Computed values

## RuMoSi4C6 (space group P3m1)
hybrid DFT (HSE06) results
remark: without LO-TO splitting
highest optical phonon frequency at Γ: 835 cm⁻¹